formula; symmetry; method; volume [Å³/atom]
FeAl₄Si; I4/mcm; DFT (r2SCAN); 14.9
AuSbF6; R-3; PBE0; 19.4
NaMo₃Se₃; P6₃/m; r2SCAN+rVV10; 20.7
SmNi₂Ge₂; I4/mmm; DFT (r2SCAN); 16.3